First-principles data

At the PET-OMat-S (machine-learned potential) level, HfZrCuAgSn4 (space group Pm) (2 + 2 superlattice) shows an atomic volume of 21.0 Å^3/atom.
According to HSE06, Mo4Co2CuNi (space group Pmm2) (1 + 1 superlattice) (remark: doubtful: it includes the strain energy of another functional's geometry) has a heat of formation of 0.37 eV/atom.
According to r2SCAN, Ba3Sr3Sn2O2 (space group R-3m) (2 + 2 superlattice) has a heat of formation of -1.66 eV/atom.
According to MACE-MPA-0 (machine-learned potential), Ag2PbS3 (space group Cmc21, No. 36) has a heat of formation of -0.09 eV/atom.
At the SevenNet-l3i5 (machine-learned potential) level, SrRhNiBiSb (space group P4/nmm, No. 129) (m/n superlattice, m = 1, n = 1) shows a bulk modulus B_0 of 72 GPa.
According to PET-OMat-S (machine-learned potential), TaNbCo (space group P4/nbm, No. 125) (m/n superlattice, m = 2, n = 2) has a bulk modulus B_0 of 204 GPa.
At the PBEsol level, Ba2Zn (space group I4/mmm) shows an atomic volume of 40.2 Å^3/atom.
According to HSE06, RuPtCoNi2Al3 (space group R3m) (2 + 2 superlattice) has an electronic density of states near the Fermi level (within about 0.4 eV) of 0.286 states/eV per atom, a spin polarization near the Fermi level of -14.01 % and a maximum atom-resolved spin moment of 2.288 μB.
At the MACE-MPA-0 (machine-learned potential) level, Bi2TaNbO8 (space group P2, No. 3) (m/n superlattice, m = 1, n = 1) shows a modulus of rigidity (Hill average) of 44.42 GPa, a Hill-averaged Young's modulus of 115.2 GPa, a Γ-point frequency of the computational cell's topmost phonon branch of 720.4 cm^-1, a ν (Hill average) of 0.296, a longitudinal acoustic velocity (polycrystalline average) of 4.337 km/s and an aggregate shear-wave velocity V_S of 2.333 km/s.
According to OFR2, VPdIr4 (space group C2/m, No. 12) has a theoretical E_g of 0.00 eV.
According to PBEsol, CoPd3 (space group P63/mmc, No. 194) has a calculated density of 11.41 g/cc, an avg. NN distance r_NN of 2.652 Å, a lattice constant a of 5.386 Å, a lattice constant c of 4.384 Å and an avg. distance from Co to its 12 NNs of 2.682 Å.
According to PET-OMAD-S (machine-learned potential), Ti6HfAl (space group P-3m1, No. 164) (m/n superlattice, m = 2, n = 2) has an atomic volume of 17.0 Å^3/atom.
At the PBEsol+DMFT level, Co2LiGe (space group Fm-3m, No. 225) shows a theoretical E_g of 0.00 eV.
At the HSE06+D3(BJ) level, USb2O6 (space group C2/m, No. 12) shows a theoretical E_g of 2.68 eV.
At the r2SCAN level, CaCuSb (space group F-43m, No. 216) shows a calculated density of 5.448 g/cc, an avg. NN distance r_NN of 2.815 Å, a lattice constant a of 6.501 Å and an avg. distance from Sb to its 4 NNs of 2.815 Å.
According to r2SCAN, Co2TeSeS2 (space group Pm, No. 6) (m/n superlattice, m = 1, n = 1) has a β (conventional cell) of 93.84 deg.
According to HSE06, MnPtS4 (space group C2/m, No. 12) (remark: doubtful: the gap is so narrow that the bands may be crossed or inverted) has a theoretical E_g of 0.12 eV.
According to PBEsol, NbTaAl (space group P63/mmc, No. 194) has a heat of formation of -0.16 eV/atom.
At the r2SCAN level, Na2Cu2BrClI2 (space group P3m1, No. 156) (m/n superlattice, m = 2, n = 2) shows a heat of formation of -1.06 eV/atom.
According to LDA, CrHfC2 (space group I41/amd, No. 141) has a net magnetic moment μ of 0.22 Bohr magnetons per atom.
According to HSE06, Hf4RuRh3 (space group Amm2, No. 38) (remark: doubtful: it includes the strain energy of another functional's geometry) has a heat of formation of -1.05 eV/atom.
According to r2SCAN+rVV10, Cs2NiRhS4 (space group P2/c, No. 13) (m/n superlattice, m = 2, n = 2) has an electronic density of states near the Fermi level (within about 0.4 eV) of 0.281 states/eV per atom, a spin polarization near the Fermi level of 91.36 % and a maximum atom-resolved spin moment of 0.952 μB.
At the MACE-MPA-0 (machine-learned potential) level, Hf3Zr3FeSe2 (space group P-62m) (1 + 1 superlattice) shows a C44 of 83.16 GPa, a Γ-point frequency of the computational cell's topmost phonon branch of 213.8 cm^-1, a ν (Hill average) of 0.328, a longitudinal acoustic velocity (polycrystalline average) of 4.669 km/s, an aggregate shear-wave velocity V_S of 2.365 km/s and an elastic Debye temperature θ_D of 294.2 K.
At the PBEsol level, MgCdSe2 (space group I-42d, No. 122) shows an atomic volume of 27.1 Å^3/atom.
According to PBEsol, TaFe2Ni2Zn (space group Imm2, No. 44) (m/n superlattice, m = 1, n = 1) has an atomic volume of 12.0 Å^3/atom.
According to SevenNet-l3i5 (machine-learned potential), TiNb2Cd (space group P42/mmc) has a heat of formation of 0.09 eV/atom.
At the OFR2 level, UNi4Sn (space group F-43m, No. 216) shows an atomic volume of 13.9 Å^3/atom.
At the PET-OMat-S (machine-learned potential) level, Ag2SiSTe2 (space group Cmc21, No. 36) shows a modulus of rigidity (Hill average) of 11.75 GPa, a Hill-averaged Young's modulus of 32.13 GPa, a Γ-point frequency of the computational cell's topmost phonon branch of 412.3 cm^-1, a ν (Hill average) of 0.368, a longitudinal acoustic velocity (polycrystalline average) of 3.243 km/s and an aggregate shear-wave velocity V_S of 1.483 km/s.
At the r2SCAN level, AgAuIn4 (space group P4/nbm, No. 125) (m/n superlattice, m = 1, n = 1) shows a calculated density of 9.469 g/cc, an avg. NN distance r_NN of 2.926 Å, a lattice constant a of 6.822 Å, a lattice constant c of 5.759 Å, an avg. distance from Ag to its 10 NNs of 2.948 Å and an avg. distance from Au to its 10 NNs of 2.935 Å.
At the mBEEF level, GaInO2 (space group R-3m, No. 166) shows an electronic density of states near the Fermi level (within about 0.4 eV) of 0.127 states/eV per atom.
According to BEEF-vdW, ZrCu (space group Cmmm, No. 65) (remark: doubtful: it relaxed to a cell whose proportions differ from the given one's by over 8%) has a heat of formation of -0.11 eV/atom.
At the r2SCAN+SOC level, YGe2 (space group I41/amd, No. 141) shows a heat of formation of -0.58 eV/atom.